W4BC (space group P2/c), -1.5% biaxial strain in the (100) plane
functional: r²SCAN
longest W–X distance (X = first-shell neighbor): 2.150 Å
strain along the (100) plane normal: 1.416 %